First-principles data

Within rev-vdW-DF2, BHF2(ads) → BHF(ads) + F(ads) on the Ru(0001) surface (remark: a reactant or product has no intact minimum) is found to have a length of the breaking F-B bond in the transition state of 2.18 Å, a magnitude of the imaginary vibrational wavenumber at the saddle point, slab kept rigid of 237 1/cm, a q_ads(TS), net Bader charge of -0.59 e and a zero-point energy contribution to the forward activation barrier of -0.04 eV.
Within rev-vdW-DF2, BF2(ads) → BF(ads) + F(ads) on the Mo(111) surface is found to have a length of the breaking F-B bond in the transition state of 1.90 Å, a magnitude of the imaginary vibrational wavenumber at the saddle point, slab kept rigid of 317 1/cm, a q_ads(TS), net Bader charge of -1.03 e and a zero-point energy contribution to the forward activation barrier of -0.05 eV.